Calculations on CrPd2 [P2_1/m] with PBEsol yield a shortest distance from Pd to its first shell of neighbours of 2.639 Å and a longest distance from Pd to its first shell of neighbours of 2.769 Å.
With r²SCAN+rVV10, we obtain for MnPdSeS3 [Cm] a shortest distance from Pd to its first shell of neighbours of 2.388 Å and a longest distance from Pd to its first shell of neighbours of 2.498 Å.